* AlCl3 adsorbed on GaN(0001), with H on three in four of the top Ga atoms, molecularly adsorbed at 0.95 per nm²: ωB97M-V//r2SCAN+rVV10 (remark: not checked against measurements; partly dissociated, with a bond stretched by over 18%; the slab has an unscreened polarization field; a bond of the surface opens) adsorption energy relative to ½ Al$_2$Cl$_6$ -1.61 eV
* AlMe2Cl adsorbed on diamond(111), with one H on each top C atom, molecularly adsorbed at 1.14 per nm²: ωB97M-V//r2SCAN+rVV10 (remark: not checked against measurements) ΔE$_{ads}$ relative to ½ [Al(CH3)2Cl]2(g) 0.15 eV
* AlMe2Cl adsorbed on α-cristobalite SiO2(101) with 4.9 Si-CH3 per nm², molecularly adsorbed at 0.61 per nm²: rev-vdW-DF2//r2SCAN+rVV10 (remark: not checked against measurements) ΔE$_{ads}$ relative to ½ [Al(CH3)2Cl]2(g) 0.37 eV
* dimethylaluminum chloride on Si(100)(2×1) with one H on every dimer atom, molecularly adsorbed at 0.85 per nm²: rev-vdW-DF2//r2SCAN+rVV10 (remark: not checked against measurements) ΔE$_{ads}$ relative to ½ [Al(CH3)2Cl]2(g) 0.09 eV